First-principles data

With r²SCAN+rVV10, we obtain for TaAs₂(100)/Y₃GaO₆(110) a shortest distance across the interface of 1.93 angstrom and an interfacial dipole shift of 1.61 eV.